Computed values

Within r2SCAN, a Zn atom (bonded to 4 O at 1.90 to 2.03 Å) in amorphous multicomponent oxide with In, Ga and Zn cations in a mole ratio of 1:2:1 (non-defective cell, melt-quench realization 8) (remark: such values missed their lab check; a learned potential made the glass) is found to have a ⁶⁷Zn quadrupolar coupling constant C_Q of 29.4 MHz and a quadrupolar asymmetry parameter η$_{Q}$ of 0.41.